{"formula": "Ba2TiSnO6", "sg": "Fm-3m", "xc": "SevenNet-l3i5+D3(BJ) (machine-learned potential)", "atomic volume [Å³/atom]": 13.6}
{"formula": "Ru2PtAgAl", "sg": "I4mm, No. 107", "xc": "SevenNet-l3i5 (machine-learned potential)", "atomic volume [Å³/atom]": 15.1}